Calculated properties

We ran GGA-PBEsol on tantalum diphosphide (TaP2) (P-1, no. 2) and found that its arithmetic mean of the Voigt and Reuss shear moduli is 120.2 GPa, its aggregate Young's modulus Y (VRH) is 294.0 GPa, its maximum zone-centre phonon frequency ω_max of the modelled cell is 452.3 1/cm, its Hill-averaged Poisson ratio is 0.223, its polycrystalline longitudinal sound velocity is 6.250 km s⁻¹ and its transverse wave speed cT in a polycrystalline solid is 3.732 km s⁻¹.

When In2NP (Pmm2, no. 25) is calculated with GGA-PBEsol, the volume is 19.8 A^3/atom.